First-principles data

Task: estimate the DFT-r2SCAN result for MgTi2CSn in P4/mmm.
Answer: lattice parameter a 4.257 Å, cell length c 4.315 Å, calculated density 5.325 g/cm3, mean nearest-neighbor separation 2.311 Å and avg. distance from Ti to its 2 NNs 2.128 Å